| Formula | Space group | System | Functional | Remark | Seebeck coefficient S at T = 300 K and doping concentration 1e+18 cm⁻³ [μV/K] | Seebeck coefficient S at T = 300 K and doping concentration 1e+19 cm⁻³ [μV/K] | Seebeck coefficient S at T = 300 K and doping concentration 1e+20 cm⁻³ [μV/K] |
|---|---|---|---|---|---|---|---|
| BiInS | C2/m, monoclinic | n-type conduction | r2SCAN with spin–orbit coupling | The undoped crystal's own electrons and holes change the coefficient by 10 μV/K or more up to 10¹⁸ per cm³ at 600 K and up to 10¹⁹ at 900 K, and the second set's often at heavier doping and lower temperature too. Those values hang on the gap, and on giving electrons and holes the same relaxation time. r2SCAN usually makes a gap too narrow. HSE06 gives these bands a gap of 0.41 eV | -309 | -140 | -45 |